DFT results

Compound & Space group & Case & Functional & Adsorption energy of H2O by r2SCAN [eV] \\
\hline
Mn$_{3}$Co$_{12}$Ir$_{17}$B(0001) surface & P3m1, #156 & slab: large & DFT-r2SCAN & -0.66 \\